Crystal  Symmetry  System  Functional  Remark  Defect formation energy at mid-gap [eV]
orthorhombic CuScSb2S5  Cmc21, #36  Sb-on-Sc antisite, defect formation energy minimized over growth conditions  r2SCAN+rVV10 with HSE06 band edges  further charges may be stable  0.54